4H-SiC [P63mc, no. 186], Be_Si-F_i pair, 4H polytype, charge 0, spin 1/2, on the hexagonal site of Si, about Cs symmetry, nucleus: C with 4 Si at 1.88 to 1.89 Å, 2.87 Å from the atom with the most spin, mean of 2 alike | DD-PBE0 on HSE06 geometries | isotropic ¹³C hyperfine coupling a: 11.4 MHz | axial ¹³C hyperfine coupling b (A∥ = a + 2b): 4.30 MHz | net spin on the atom (in its Voronoi cell): 0.037 electrons
pristine tungsten (110) substrate, Co atom (in C11H10Co2O5; bonded to 4 C and Co, and to 2 W of the surface) of the adsorbed product of the step CCTBA → CO* + C11H10Co2O5* (CCTBA dissociates at its Co-C bond), coverage 0.88 per nm² | PBEsol ΔSCF on r2SCAN+rVV10 geometries (remark: not checked against measurements; the product may have lower forms; less sure for a transition metal in a compound) | core-level Co 2p3/2 binding-energy shift (relative to Co bonded to 5 C and Co in gaseous CCTBA, after adding the adsorbate-free surface's work function): -2.99 eV
the reactant complex of the gas-phase protolysis Ga(CH3)3 + CH3CH(CH3)OH → Ga(CH3CH(CH3)O)(CH3)2 + CH4, singlet | PW6B95-D3(BJ)//ωB97X-D3(BJ) (remark: not checked against measurements) | enthalpy at 298 K relative to the separated reactants: -50.9 kJ/mol
hexagonal Al3Ir [P63/mmc, no. 194], free-standing (10-10) slab, 0.46 nm thick,, 4 atomic layers, both faces Al-terminated | r²SCAN (remark: partly reconstructed from the ideal cut) | relaxed interlayer spacing (layers 1 and 2 from the top): 1.180 Å | relaxed interlayer spacing (layers 2 and 3 from the top): 1.220 Å | relaxed interlayer spacing (layers 3 and 4 from the top): 1.180 Å